First-principles data

* the first intermediate in the aqueous cleavage of the Sn-N bond of SnF3-NHSn(OH)3 (a cluster model of the oxidised surface of a nitride of Sn) by H2O2 (keeping its O-O bond), 3 further explicit waters, etchant at 1 mol/L, a path on which the metal first binds the new group; at this point: with the bond whole and a new group other than water on the metal: ωB97M-V/SMD//B3LYP-D4 Sn-N WBO (bond to leaving group) 0.50, intrinsic atomic orbital (IAO) charge on the Sn center 2.05 e, leaving-nitrogen IAO charge -0.95 e